First-principles data

Calculations on ZnGdFrTe<sub>3</sub> (Cmcm) with r2SCAN+rVV10 yield a V<sub>zz</sub>(Fr) of 10.1 ×10²¹ V/m², a η<sub>Q</sub>(Fr) of 0.46, a V<sub>zz</sub>(Gd) of 5.07 ×10²¹ V/m², a η<sub>Q</sub>(Gd) of 0.23, a magnitude of the Gd quadrupole coupling constant of 156 MHz and a Gd NQR frequency ν<sub>NQR</sub> (highest line) of 78.5 MHz.

With r2SCAN+U, we obtain for LiMnAsO<sub>7</sub>C (P2<sub>1</sub>) a conduction-band effective mass of 0.93 m_e.